- NbNiSi [#62], He interstitial (Heᵢ): r²SCAN binding energy of a single interstitial He atom -4.30 eV, relaxation volume of one He interstitial 6.4 Å^3, He-induced change in net cell magnetic moment (one atom added) 0.00 Bohr magnetons
- VS [#194], He interstitial (Heᵢ): r²SCAN binding energy of a single interstitial He atom -2.39 eV, relaxation volume of one He interstitial 9.2 Å^3, He-induced change in net cell magnetic moment (one atom added) 0.00 Bohr magnetons